Simulation summary

B2GP-PLYP-D3(BJ)//ωB97X-D3(BJ) predicts that PbF₂⁻ formation by electron attachment to gas-phase PbF₃ with loss of a neutral fluorine atom (remark: not checked against measurements) has a thermochemical threshold energy at 0 K of 0.03 eV. ωB97M-V//ωB97X-D3(BJ) predicts that the dissociative ionization channel e⁻ + H₂NCH₂CH₂NH₂ → NH₂CH₂CH₂⁺ + NH₂ + 2e⁻ (gas phase, rearranged cation) (parent molecule: ethylenediamine) has a thermochemical threshold energy at 0 K of 8.84 eV. PBE0-D3(BJ)//ωB97X-D3(BJ) predicts that the gas-phase dissociative ionization e⁻ + Co(C2Me2)(CO)(NO) → Co(C2Me2)(NO) + CO⁺ + 2 e⁻ (C2Me2: 2-butyne) (remark: not checked against measurements) has a thermochemical threshold energy at 0 K of 15.38 eV. PBE0-D3(BJ)//ωB97X-D3(BJ) gives the gas-phase ion-pair formation e⁻ + nPrCHO → CH2CH2CHO⁺ (much stretched) + CH3⁻ + e⁻ (parent molecule: butanal) (remark: not checked against measurements; DFT may falsely share the charge between the ion's pieces) a thermochemical threshold energy at 0 K of 11.99 eV.